- amorphous ZnSnO3, reaction Zn-O + H2O → Zn-OH + H-O of one molecule with one Zn-O bond, at one 1.98 Å bond picked for a low product, with the attacked Zn bonded to 5 O, and the leaving O to 2 Zn and 2 Sn at angles of 94°, 102° and 108° to the bond, at the transition state: r2SCAN+rVV10 (remark: a learned potential made the glass; other bonds change too; the attacked bond doesn't fully break) imaginary wavenumber ν̃‡ with the spectator glass atoms fixed 630 cm⁻¹, distance between the attacked Zn and the leaving O 2.25 Å, Zn–O_mol distance at the attacked Zn 2.76 Å, d(O_molecule–H_transferred) 1.23 Å, distance between the leaving-group oxygen and the transferring hydrogen 1.18 Å
- tetragonal TiSrO₃ in No. 140, V_Ti defect, spin state with total moment 1 μB for defect charge -1 and 0 μB for defect charge -2, metastable form of the defect at charge -2: hybrid DFT (HSE06) (remark: one charge is never the lowest (negative U); depends on the cell's size; may include a distortion of the host itself; such barriers missed their lab check, and real ones can be far lower) ΔE_b for electron capture, q = -1 (classical, from potential energy curves along the configuration coordinate) 0.00 eV, Marcus-theory energy barrier to electron capture, initial charge -1 0.00 eV, Marcus-theory energy barrier to hole capture, initial charge -2 0.02 eV
- ZrCp(NMe2)3 adsorbed on hydroxylated monoclinic ZrO2(-111), with 4.5 bridging OH per nm², associative (non-dissociative) adsorption at 0.75 nm⁻²: r2SCAN+rVV10 (remark: partly dissociated, with a bond stretched by over 18%; a bond of the surface opens) energy cost of deforming the surface to its adsorbed geometry 1.16 eV, distortion energy of the adsorbate, E_dist,ads 3.46 eV, interaction energy of the strained adsorbate and surface in the distortion/interaction analysis -6.45 eV, ΔE_c,nl on adsorption (nonlocal dispersion term) -1.05 eV
- Bi diffusion along the coincidence interface of Rh(111) with Ti-terminated TiN(111), matched at 16:13 surface cells, rotated by 13.9°, TiN strained by -0.4% and -0.4%: DFT (PBEsol) (remark: the same calculation in r2SCAN missed its lab check; an idealized interface) energy penalty for substitutional occupancy by Bi relative to its most stable state there 0.00 eV, energy of substitutional Bi paired with an Rh-site vacancy, relative to the lowest-energy Bi state there 1.04 eV
- alpha-Al₂O₃, Pt_Al defect, charge 0, spin 1/2, about C1 symmetry, nucleus: O with 4 Al at 1.82 to 2.01 Å, 4.26 Å from the atom with the most spin: r2SCAN on HSE06 geometries (remark: in a test radical the isotropic part was over 25% off the all-electron value) isotropic ¹⁷O HFCC -6.64 MHz, ¹⁷O dipolar hyperfine coupling T (A∥ = a_iso + 2T) -1.32 MHz
- hydroxylated (0001) surface of hexagonal La₂O₃ with 10.0 OH groups per nm², O atom (in C4H13HfN2O; bonded to H and Hf; accepting an H bond from O) of the adsorbed product of the step O-Hf(NMe2)3* + H2O → O-Hf(NMe2)2(OH)* + HNMe2 (earlier: Hf(NMe2)4 binds at O-H and loses NMe2 as HNMe2), adsorbate coverage of 0.83 per nm²: r2SCAN ΔSCF on r2SCAN+rVV10 geometries (remark: not checked against measurements; one of several forms of this termination; the surface is metastable, as it has a lower form; the product may have lower forms; a little less sure, as it converged slowly) O 1s binding energy shift relative to O bonded to 2 H in gas-phase H₂O -5.52 eV, final-state term of ΔBE(O 1s) vs. gas-phase H₂O (reference O bonded to 2 H) -2.94 eV
- orthorhombic Hf0.5Zr0.5O2(100) on amorphous SiO2, O atom (bonded to 1 Al at 1.74 Å and 1 Zr at 1.89 Å with an angle of 127°; bonded to the added Al; 0.5 Å into the orthorhombic Hf0.5Zr0.5O2 from the interface) at an O vacancy with 2 Al in place of Hf and Zr beside it (charge 0; 1.1 Å into the orthorhombic Hf0.5Zr0.5O2 from the interface) in a stack: hybrid DFT (HSE06) (remark: one small model of the interface; the alloy is an ordered stand-in) q_O (IAO, ground state) -0.80 e
- the product complex of the gas-phase ligand exchange CrO2Cl2 + AlI3 → CrO2ClI + AlClI2, singlet: r2SCAN-D4//ωB97X-D3(BJ) (remark: not checked against measurements) relative enthalpy at 298 K (vs. separated reactants) -119.8 kJ mol⁻¹
- O-site N with added H close to the a-SiO₂/a-InGaZnO₄ interface, at a depth of 1.1 Å in amorphous InGaZnO₄ from interface 2: hybrid DFT (HSE06) (remark: one site in one model; includes a wider rearrangement of the stack; an unsure charge correction; the passivant doesn't stay bonded at the defect; not checked against measurements) binding energy versus interstitial H 6.0 Å into amorphous InGaZnO₄, positive if bound, p-type limit with E_F at the a-InGaZnO₄ VBM -1.00 eV, binding energy (positive if bound) relative to interstitial H 6.0 Å into the amorphous InGaZnO₄, Fermi level at mid-gap of amorphous InGaZnO₄ -1.00 eV
- amorphous phase of In-Ga-Zn-O with 2:1:1 cation stoichiometry, O atom (bonded to 2 In, 1 Ga and 1 Zn; 3.96 Å from the defect) at interstitial H (charge +1; as a hydroxyl; nearest metals Zn at 2.5 Å, In at 2.6 Å, Zn at 2.7 Å, Ga at 2.9 Å and Zn at 2.9 Å): LAK on r2SCAN geometries (remark: such values missed their lab check; a learned potential made the glass; includes a lasting rearrangement of the glass) electric quadrupole coupling constant C_Q of the O-17 nucleus -3.19 MHz
- gaseous LaH, name: lanthanum monohydride: binary-encounter-Bethe (BEB) theory on G0W0 levels//ωB97X-D3(BJ) (remark: not checked against measurements; spin-contaminated) σ_max (total electron-impact ionization) 9.71 Å², E(σ_max) for electron-impact ionization 38 eV
- N(CH₃)₃ adlayer on the Al/Cu-terminated (101) surface of θ-CuAl₂, slab cell with a surface area of 1.41 nm²: r2SCAN+rVV10//rev-vdW-DF2 (remark: not checked against measurements) mean adsorption energy (per adsorbate, negative for favorable adsorption) at a surface density of 0.7 nm⁻² -1.25 eV, mean adsorption energy (per adsorbate, negative for favorable adsorption) at a surface density of 1.4 nm⁻² -1.13 eV, mean adsorption energy (per adsorbate, negative for favorable adsorption) at a surface density of 2.1 nm⁻² -0.97 eV, mean adsorption energy (per adsorbate, negative for favorable adsorption) at a surface density of 2.8 nm⁻² -0.89 eV
- Si₄O₅N₂/Si(001), Si atom (bonded to 3 O at 1.59 to 1.84 Å and 1 N at 1.67 Å; 2.8 Å from the defect's centre; 2.2 Å into the amorphous Si4O5N2 from the interface) at an O vacancy (charge +1; spin moment 1 μB; 4.7 Å into the amorphous Si4O5N2 from the interface) in a stack: PBEsol ΔSCF on HSE06 geometries (remark: atoms' shifts narrowly missed their lab check; one small model of the interface; atoms move off their sites; a bond of the stack has broken; the frozen core made Si's shifts 12% too large in test molecules) initial-state Si 2p binding energy shift relative to the same atom in the defect-free structure 0.93 eV, ΔE_B^final(Si 2p), screening term only, vs. the same atom without the defect -0.18 eV
- alpha-quartz SiO2 in P3221, S on O's site next to interstitial Cu, charge 0, spin 1/2, about C1 symmetry, nucleus: O with 2 Si at 1.62 Å, 3.21 Å from the atom with the most spin: hybrid DFT (HSE06) (remark: this charge is never the stable one) isotropic ¹⁷O HFCC -8.88 MHz, ¹⁷O dipolar hyperfine coupling T (A∥ = a_iso + 2T) -0.72 MHz, ¹⁷O quadrupole coupling constant -5.14 MHz, η 0.38, spin density integrated over the atom's Voronoi cell 0.011 electrons, N_s↑ − N_s↓ in the atom's PAW sphere 0.001 electrons
- borosilicate glass (BSG) with 4 B atoms per 15 Si atoms (Si₃₀B₈O₇₂ cell), reaction Si-O + HCl → Si-Cl + H-O of one molecule with one Si-O bond, one typical bond, r = 1.62 Å, θ(Si–O–Si) = 130°, nearest neighbors of attacked Si: 4 O, of leaving O: 2 Si: r2SCAN+rVV10 (remark: barely checked against measurements; the glass is a bond-switching model; probably about 0.2 eV too low, to judge by coupled cluster on molecules; the highest of 2 saddles) relative TS energy ΔE_TS (w.r.t. the gas-phase reactant and guest-free glass) 1.50 eV, barrier to reaction from the molecule's energetically most favourable state beside the bond 0.90 eV
- amorphous gallium zinc oxide with an atomic Ga:Zn ratio of 1:1, Ga atom (bonded to 4 O; 3.72 Å from the defect) at interstitial H (charge +1; as a hydroxyl; nearest metals Ga at 2.4 Å, Zn at 2.6 Å, Zn at 2.6 Å, Ga at 2.6 Å and Zn at 2.7 Å): DFT (r2SCAN) (remark: not checked against measurements; a learned potential made the glass; without the cell's charged background, about 0.2 eV higher per unit of positive charge; with the core hole its sign may differ) Ga 1s XPS binding energy shift (initial-state approximation) referenced to the mean of all Ga sites in the defect-free film 0.46 eV, initial-state Ga 1s core-level shift (CLS) from the same atom's binding energy in the pristine structure 0.04 eV
- RuAl in Pm-3m, Cu-O pair (Cu on Ru's site and interstitial O), CsCl type structure, 108-site supercell, 4.71 Å apart, sharing no host neighbours, O beside 2 Al and 3 Ru: DFT (r2SCAN) V_rel(pair) − ΣV_rel(isolated defects) 0.0 Å³, greatest distance moved by a host atom 0.32 Å, Bader charge on Cu -0.68 e, shortest copper-aluminum distance 2.63 Å, displacement of Cu from the ideal lattice site 0.02 Å, Bader charge on O -1.42 e
- metal-ferroelectric-metal stack of (111)-oriented Pca2_1 Hf₀.₅Zr₀.₅O₂ and Pt(111) electrodes at zero bias, 6 cation planes thick, ordered alloy, fcc Pt strained to fit the film, abrupt single-domain model, polarization counted from cubic fluorite, polarized from bottom to top, with one O vacancy just under cation plane 6 from the bottom (by its place in the cubic fluorite), on a site that is threefold in the bulk, one per 45 Å², neutral cell, planes counted from the interface that the polarization points away from: r2SCAN+rVV10 (remark: not checked against measurements; an electrode reconstructed; the vacancy moved to another sort of site, and these values are for that one) LDOS at E_F (cation plane 1) 0.033 per eV per cation, LDOS at E_F (cation plane 2) 0.0021 per eV per cation, LDOS at E_F (cation plane 3) 0.00012 per eV per cation, LDOS at E_F (cation plane 4) 0.00015 per eV per cation, LDOS at E_F (cation plane 5) 0.0029 per eV per cation, LDOS at E_F (cation plane 6) 0.054 per eV per cation
- perfect crystal of fcc Cu, uniaxial tension normal to (771) at 0 K, lateral lattice fixed, no shear, minimal cell (slip suppressed): DFT (PBEsol) (remark: not checked against measurements) ideal tensile strength (ITS, max. normal stress) 23.0 GPa
- hexagonal ZnO in No. 186, WZ, [21̄1̄0] compression, other σ_ij = 0: DFT (PBEsol) σ_true (compression positive) at compressive strain ε = 0.8% 0.92 GPa, σ_true (compression positive) at compressive strain ε = 2% 2.32 GPa, σ_true (compression positive) at compressive strain ε = 4% 4.77 GPa, σ_true (compression positive) at compressive strain ε = 6% 7.30 GPa, σ_true (compression positive) at compressive strain ε = 8% 10.1 GPa, σ_true (compression positive) at compressive strain ε = 10% 13.1 GPa
- diffusion of the pair of substitutional Sb and a vacancy on Si sites along the (103)[010] symmetric tilt grain boundary in C11b MoSi2: DFT (PBEsol) (remark: not checked against measurements) [010] migration barrier 1.61 eV, [3̄01] migration barrier 2.40 eV, minimum migration barrier over directions, relative to the bulk value 0.63 eV, migration barrier in the easiest direction minus the bulk's, plus the segregation energy -0.65 eV
- cubic AlRh in No. 221, migration of the Ar interstitial, in a 1 bar argon atmosphere, treated as a dilute solid solution with no compound phases: RPBE + harmonic transition-state theory on rescaled r2SCAN geometries and vibrations (remark: not checked against measurements; the small cell strains the interstitial, raising its energy; the small cell strains the saddle, raising its energy; a lower path may have been missed) log10 P (permeability in atoms/m/s, T = 100 °C) -160.5, log10 P (permeability in atoms/m/s, T = 400 °C) -82.1, log10 P (permeability in atoms/m/s, T = 800 °C) -45.7
- CO on clean anatase TiO₂(001), associative (non-dissociative) adsorption at 0.78 nm⁻²: rev-vdW-DF2//r2SCAN+rVV10 (remark: the real surface's reconstruction is left out; the surface is metastable, as it has a lower form; a bond of the surface opens) adsorption energy, negative when adsorption is favourable -1.32 eV
- Dy2O3 in Ia-3, interstitial Ru: DFT (r2SCAN) nearest-neighbor Ru-O distance (charge state -2) 2.02 Å
- Si vacancy near the SiO₂/Si(111) interface, site with 4 bonded Si neighbours, 4.7 Å into Si from interface 2: DFT (r2SCAN) (remark: one site in one model; shallow levels aren't counted) thermodynamically stable charge state with the Fermi level at the Si valence band maximum 0.00 e, stable charge q with the Fermi energy at the bottom of the Si conduction band -1 e
- gaseous NbO2Cl, name: chlorodioxoniobium: binary-encounter-Bethe (BEB) theory on Hartree-Fock orbitals with an ωB97M-V threshold (remark: not checked against measurements) total ionization cross section at an incident electron energy of 12 eV 0.0693 Å², total ionization cross section at an incident electron energy of 15 eV 0.744 Å², total ionization cross section at an incident electron energy of 20 eV 2.87 Å²
- surface obtained by adding 3.1 HCl units per nm² to clean Ge(100) with p(2×2) dimer buckling, recoil ejection of GeCl from the surface, T = 0 K, supercell area 1.28 nm², outward normal recoil of the whole GeCl species, with its Ge atom 2.03 Å deeper than the topmost atom and 3 Ge–Ge bonds to the surface: r2SCAN+rVV10 on r2SCAN geometries (remark: the same calculation in r2SCAN missed its lab check on differences between elements' cohesive energies) frozen-fragment dissociation energy for loss of neutral GeCl 5.33 eV
- amorphous indium zinc oxide with an atomic In:Zn ratio of 1:3, In atom (with a share of the trapped electrons; neighbours O at 2.12, 2.15, 2.17 and 2.33 Å; nearest metal In at 2.86 Å; 2.04 Å from the defect) at an O vacancy (charge 0; the missing O was bonded to 3 In and 1 Zn; nearest metals In at 1.8 Å, In at 2.0 Å, Zn at 2.5 Å, In at 2.7 Å and In at 3.5 Å): HSE06 on r2SCAN geometries (remark: such values missed their lab check, which had only other elements; a learned potential made the glass; it may ionize in a larger cell) ¹¹⁵In NQCC (C_Q) -270 MHz, quadrupole asymmetry parameter η 0.74
- gaseous HfCl4(PH3), name: tetrachloro(phosphine)hafnium: CCSD(T)//ωB97X-D3(BJ) (remark: not checked against measurements) vertical IE 10.66 eV, adiabatic ionization energy (AIE) 9.81 eV, EA (vertical) 0.48 eV, adiabatic electron affinity 1.04 eV, vertical photodetachment energy of the anion 1.78 eV
- MgO, Al_Mg-Hᵢ pair, charge 0, Cs symmetry, local vibrational mode: the highest of 4: HSE06 at r2SCAN's lattice ω_harm (78-site cell, 1 k-point) 1829 cm⁻¹
- Ru in P63/mmc, Si-Cl pair (Si on Ru's site and Cl off-centre on a vacant Ru site), 96-site supercell, 3.61 Å apart, on lattice sites 3.79 Å apart, sharing 2 host neighbours, Cl beside 3 Ru: DFT (r2SCAN) shortest chlorine-ruthenium distance 2.28 Å, displacement of Cl from the ideal lattice site 0.53 Å
- AlN, Be_Al-S_N pair, charge +1, spin 1/2, about Cs symmetry, nucleus: Al with 4 N at 1.87 to 1.90 Å, 1.9 Å from the atom with the most spin, mean of 2 alike: hybrid DFT (HSE06) aluminum-27 nuclear quadrupole coupling eQV_zz/h 4.92 MHz, η 0.33, spin density integrated over the atom's Voronoi cell -0.001 electrons, N_s↑ − N_s↓ in the atom's PAW sphere -0.003 electrons, p contribution to the site's PAW-sphere spin magnetisation -0.005 electrons, d-orbital spin population in the atom's PAW sphere 0.004 electrons